{"formula": "monoclinic Bi2Sb2SeTe5", "sg": "No. 8", "case": "neutral antimony vacancy (next to 3 Se and 3 Te), 30-site supercell, all Δμ = 0 relative to the elemental phases", "xc": "PBE+D3(BJ)", "energy of formation [eV]": 1.86}
{"formula": "trigonal Al2Cu", "sg": "No. 164", "case": "neutral interstitial hydrogen, in-plane biaxial strain of +2%, (0001) orientation (pseudocubic {111}), 27-atom simulation cell, Al-rich growth conditions", "xc": "SevenNet-l3i5 (machine-learned potential)", "energy of formation [eV]": 0.58}
{"formula": "Ti2NbTa2C5", "sg": "Cm", "case": "neutral Ti-on-Ta antisite (site 1 of 2), 30-atom cell, from the pure elements", "xc": "GGA-PBEsol", "remark": "doubtful: it includes the strain energy of another functional's geometry", "energy of formation [eV]": -0.43}
{"formula": "SnGe2SiO8", "sg": "Imm2", "case": "neutral O vacancy (site 3 of 4), 36-atom cell, from the pure elements", "xc": "PBE+D3(BJ)", "remark": "doubtful: it includes the strain energy of another functional's geometry", "energy of formation [eV]": 3.59}